DFT results

Compound, Space group, System, Functional, Remark, Result
NiFe, R3m, "Pt substituting for Ni (PtNi) (site 3 of 4), 25% Pt", DFT (PBEsol), -, DOS within ~0.4 eV of EF 1.089 states/eV per atom; spin polarization ratio near the Fermi energy -45.26 %; cell spin magnetic moment 12.6 Bohr magnetons; largest single-site spin moment (m_max) 2.703 Bohr magnetons
Zr4CN3, P4/mmm, "(110) surface, 4.6 Å film", HSE06 hybrid DFT, doubtful: it includes the strain energy of another functional's geometry, specific surface energy 1.69 J/m²
CuMnFe4O8, F-43m, "neutral antisite Cu on the Fe sublattice (CuFe), 28-atom cell", r2SCAN meta-GGA, doubtful, DOS within ~0.4 eV of EF 0.421 states/eV per atom; spin polarization ratio near the Fermi energy 77.57 %; cell spin magnetic moment 41 Bohr magnetons; largest single-site spin moment (m_max) 4.025 Bohr magnetons
VRhAs, Pnma, "(100) surface, 6.0 Å film", PBEsol+DMFT, -, maximum long-time d-shell magnetic moment in the paramagnetic phase 0.322 Bohr magnetons; highest instantaneous on-site magnetic moment of the d electrons 1.851 Bohr magnetons; quasiparticle mass enhancement factor m*/mb 1.255
LaCu2Au, Cmcm, -, HSEsol, -, calculated band gap Eg 0.00 eV
Sc4InGaN2, P-6m2, -, r2SCAN meta-GGA, -, DOS within ~0.4 eV of EF 0.473 states/eV per atom
In6AlAs6Sb, Cm, "Sn substituting for As (SnAs) (site 2 of 6), 1 in 18", DFT (PBEsol), -, substitution energy 1.21 eV
Hf8Al, I4/mmm, "(101) surface, 7.8 Å film", DFT (PBEsol), -, workfunction 3.68 eV
cubic perovskite TlMnCl3, -, "I substituting for Cl (ICl), 1 in 18", PBEsol+DMFT, -, maximum long-time d-shell magnetic moment in the paramagnetic phase 4.861 Bohr magnetons; highest instantaneous on-site magnetic moment of the d electrons 4.875 Bohr magnetons
Y2NiGe6, Amm2, "(010) surface, 4.0 Å film", r2SCAN meta-GGA, -, workfunction 4.53 eV
BaCu4Se3, Cmcm, "As substituting for Se (AsSe) (6-fold site), 1 in 12", HSE06 hybrid DFT, -, calculated maximum bandgap in the neighbourhood of the Fermi energy 0.246 eV; calculated E_LUMO − E_HOMO 0.000 eV
TaNb4Ga3, I4/mcm, "(101) surface, 11.3 Å film", GAM, doubtful: it includes the strain energy of another functional's geometry, specific surface energy 2.63 J/m²
FeRh2Sn, I4/mmm, "neutral Fe vacancy, 32-atom cell", r2SCAN meta-GGA, "doubtful: the average over energy may be far from the value at the Fermi level itself, and can even change the other way", DOS within ~0.4 eV of EF 0.403 states/eV per atom
BaPdAs, P-6m2, "(11-20) surface, 8.6 Å film", r2SCAN meta-GGA, -, DOS within ~0.2 eV of EF 0.701 states/eV per atom
Ba3SrTa2O9, P-3m1, "Ni substituting for Ta (NiTa), 1 in 4", DFT (PBEsol), -, cell spin magnetic moment 1 Bohr magnetons; largest single-site spin moment (m_max) 0.167 Bohr magnetons
In2AlAs3, C2221, "Ge substituting for As (GeAs) (next to 2 Al and 2 In), 1 in 12", vdW-DF3-opt1, doubtful: it includes the strain energy of another functional's geometry, substitution energy 1.35 eV
Sr2Cu2HfSe5, C2/m, "(010) surface, 8.0 Å film", HSE06 hybrid DFT, -, calculated band gap Eg 2.27 eV
MoW3Pt8, Immm, -, r2SCAN meta-GGA, -, V/N 15.4 Å³ per atom
ordered Hg0.75Zn0.25S, Cm, "(010) surface, 10.1 Å film", HISS+SOC, -, electron affinity χ 4.45 eV
L12 FePd3, Pm-3m, "Bi substituting for Pd (BiPd), 1 in 24", DFT (PBEsol), -, DOS within ~0.4 eV of EF 1.027 states/eV per atom; spin polarization ratio near the Fermi energy -58.52 %; largest single-site spin moment (m_max) 3.336 Bohr magnetons
Sc5CoNi4, P4/mmm, "(110) surface, 6.6 Å film", r2SCAN meta-GGA, -, calculated band gap Eg 0.00 eV
CaYPt4Sn2, P-6m2, -, DFT (PBEsol), -, elastic modulus C33 158.5 GPa; elastic modulus C44 47.10 GPa; ν_VRH 0.330; polycrystalline longitudinal elastic wave velocity vl 3.893 km/s; S-wave velocity of the polycrystalline material 1.961 km/s; θD from the mean sound velocity 241.8 K
KLiPdCl6, P312, "neutral Cl self-interstitial (Cl_{i}), 27-atom cell", PBE0, -, calculated maximum bandgap in the neighbourhood of the Fermi energy 1.663 eV; cell spin magnetic moment 1 Bohr magnetons; largest single-site spin moment (m_max) 0.266 Bohr magnetons
B2 TiRu, -, "Y substituting for Ti (YTi), 1 in 16", BEEF-vdW, -, DOS within ~0.4 eV of EF 0.323 states/eV per atom
Zr2Pd9Ge, P4/mmm, "neutral antisite Ge on the Pd sublattice (GePd) (site 2 of 4), 24-atom cell, from the pure elements", HSE06 hybrid DFT, doubtful: it includes the strain energy of another functional's geometry, ΔEf 2.07 eV
LaCu2GaGe, P4/nmm, "(100) surface, 8.4 Å film", HISS, -, calculated band gap Eg 0.00 eV
ordered ZnS0.625Te0.375, Cm, "neutral antisite Te on the S sublattice (TeS) (site 2 of 5), 32-atom cell", HSE06 hybrid DFT, -, mean radial shift ⟨Δr⟩ of the defect's first neighbours (negative if inward) 0.200 Å; maximum host-atom displacement Δr_max 0.211 Å
Ti5AuIn4, P4/mmm, "(101) surface, 11.7 Å film", r2SCAN meta-GGA, -, workfunction 3.71 eV
Cr3Se4, P-1, "neutral Se vacancy (4-fold site), 28-atom cell", DFT (PBEsol), -, DOS within ~0.4 eV of EF 0.477 states/eV per atom; spin polarization ratio near the Fermi energy -0.77 %; cell spin magnetic moment 0.133 Bohr magnetons; largest single-site spin moment (m_max) 2.985 Bohr magnetons
Pd2AuBi4, R-3m, "(10-11) surface, 3.9 Å film", r2SCAN meta-GGA, -, workfunction 4.22 eV
Ca4S3, R-3m, "(10-11) surface, 3.4 Å film", r2SCAN meta-GGA, -, workfunction 2.91 eV
Cr4ZnC2P, P-6m2, "(11-20) surface, 5.7 Å film", DFT (PBEsol), -, workfunction 4.42 eV